crystal & space group & case & method & workfunction [eV] \\
\hline
Ta₂WAl & P4/mmm & (1 1 0) slab, 9.4 Å film & GGA-PBEsol & 4.95 \\
Ta2CN & P3m1 & (11-20) surface, 8.1 Å film & r²SCAN & 4.17 \\
In₂GaP₂As & P-3m1 & (10-10) slab, 9.9 Å film & HSE & 4.17 \\
Nb₄Mo & - & slab model of the (110) surface, about 10 Å thick ({310} on the underlying cubic axes) & GGA-PBEsol & 3.78 \\
In3Ga2Te3Se2 & I4/mmm & (100) surface, 4.2 Å film & r²SCAN & 4.74 \\
YPdAs & Pnma & (1 0 0) slab, 13.9 Å film & r2SCAN+D3(BJ)-ATM & 2.55 \\
Pt₈In & I4/mmm & (1 0 0) slab, 8.4 Å film & HSE12s & 5.26 \\
TiRu₂Ni₃Al₄ & P4mm & (1 1 0) slab, 8.4 Å film & BLYP & 4.23 \\